Calculated properties

crystal & space group & case & functional & specific surface energy [J/m²] \\
\hline
Mn2NiZn & Fm-3m & (331) facet & DFT-r2SCAN & 1.71 \\
colquiriite-type LiCaFeF6 & - & (11-24) facet & DFT-r2SCAN & 0.62 \\